{"formula": "Lu2TiSiO7", "sg": "Cm", "case": "N substituting for O (site 3 of 5), 1 in 21", "xc": "HSE", "calculated largest gap near EF [eV]": 2.510, "calculated HOMO-LUMO energy gap ΔEHL [eV]": 2.449, "total spin magnetic moment of the cell [μ_B]": 1, "largest atomic spin magnetic moment [μ_B]": 0.566}
{"formula": "Cs₃H₂F", "sg": "I4/mmm, #139", "case": "O substitutional on F (O_F), site fraction 1/5", "xc": "r²SCAN", "total spin magnetic moment of the cell [μ_B]": 0.997, "largest atomic spin magnetic moment [μ_B]": 0.711}